{"formula": "Ta4N3", "sg": "I4/mmm", "case": "interstitial F, under 1 bar of F2, if no compound forms", "xc": "RPBE on rescaled r²SCAN geometries", "remark": "not checked against measurements", "log10 of the fluorine solubility (atoms per host atom) at 100 °C": -11.8, "log10 of the fluorine solubility (atoms per host atom) at 400 °C": -8.5, "log10 of the fluorine solubility (atoms per host atom) at 800 °C": -6.9}
{"formula": "cubic Pd", "sg": "Fm-3m", "case": "F trapped at a vacancy, vacancies in equilibrium, under 1 bar of F2, if no compound forms", "xc": "r²SCAN", "remark": "not checked against measurements; run without spin, though r2SCAN would give the crystal moments; beyond the dilute limit, so only a formal value", "log10 of the fluorine solubility (atoms per host atom) at 100 °C": -0.2, "log10 of the fluorine solubility (atoms per host atom) at 400 °C": -0.9, "log10 of the fluorine solubility (atoms per host atom) at 800 °C": -1.2}